Compound, Space group, Case, Theory, Remark, Substitution energy [eV]
Fe3Co4NiB4, Cm, "Ru_Fe (next to 4 B, 5 Co, 3 Fe and 3 Ni), 1 in 9", DFT-r2SCAN, -, 0.52
KCuS, Pnma, "I_S, 1 in 8", DFT-HSE06, -, 1.92
Co2ZrSi2, I4/mmm, "Pt_Co, 1 in 10", MACE-MPA-0 (machine-learned potential), -, -0.19
WTiMo2S8, P3m1, "Nb_Mo (site 1 of 2), 1 in 6", r²SCAN+D3(BJ), -, -0.65
Hf2Zr2S7Se, P3m1, "Br_S (site 1 of 7), 1 in 28", rVV10, -, 0.10
NbMo3, P4/mmm, "Ti_Nb, 1 in 8", PET-OMAD-S (machine-learned potential), -, -0.23
Ga4Al2BP7, R3m, "Cd_Ga (site 4 of 4), 1 in 16", PET-OMat-S (machine-learned potential), -, 1.61
D022 niobium trialuminide, -, "Ni_Nb, 1 in 9", DFT-PBEsol, -, 1.57
Pd5AgSe, P4/mmm, "Pt_Pd (12-fold site), 1 in 20", SevenNet-l3i5 (machine-learned potential), -, 0.20
La2Pt2Ge3, P2_1/m, "Ca_La (9-fold site), 1 in 8", DFT-r2SCAN, -, 0.90
2H-tantalum diselenide, P6_3/mmc, "Sb_Se, 1 in 16", OFR2, doubtful: it includes the strain energy of another functional's geometry, 2.14
Ti6CuAl5, Cmmm, "Nb substituting for Ti (next to 6 Al, 2 Cu and 4 Ti), 1 in 18", PET-OMAD-S (machine-learned potential), -, 0.15
L12 MnNi3, Pm-3m, "In_Mn, 1 in 8", TM, doubtful: it includes the strain energy of another functional's geometry, 0.26
Sc3GaAl4N8, Cm, "Ti_Sc (site 1 of 3), 1 in 6", DFT-r2SCAN, -, 1.32
InAl5P4Sb2, P3m1, "Sn_Al (site 1 of 5), 1 in 15", DFT-PBEsol, -, 1.43
CePdGa6, P4/mmm, "Ge substituting for Ga (next to 5 Ga), 1 in 24", DFT-r2SCAN, doubtful, -0.39
Hf4AuGaN2, P-6m2, "Fe_Ga, 1 in 4", DFT-HSE06, doubtful, 1.62
TiCu2Al, Fm-3m, "Zn_Ti, 1 in 8", DFT (LDA), doubtful: it includes the strain energy of another functional's geometry, 1.05
Pt4GaSn, P4/mmm, "Zn substituting for Ga, 1 in 4", DFT-r2SCAN, -, 0.92
Ag (silver), -, "Pb_Ag, 1 in 27", DFT-r2SCAN, doubtful, 0.31
V6MnCo, P4/mmm, "Ni substituting for Co, 1 in 4", DFT-r2SCAN, -, 0.17
Rb2ZnTe2, Ibam, "Se substituting for Te, 1 in 12", r²SCAN+rVV10, doubtful: it includes the strain energy of another functional's geometry, -0.38
In6GaBi, P4/mmm, "Cd substituting for In (next to 4 Ga and 8 In), 1 in 24", DFT (LDA), doubtful: it includes the strain energy of another functional's geometry, 0.00
Sr2PAt, R-3m, "Si_P, 1 in 7", DFT-HSE06, doubtful: it includes the strain energy of another functional's geometry, 3.08